Calculated properties

Formula	Space group	System	Theory	Displacement of Na from the lattice site in charge state +1 [Å]
hafnium zirconium oxide (HfZrO₄)	P2₁	Na-for-Zr substitution (NaZr), alloy with ordered site occupancies	r²SCAN	0.33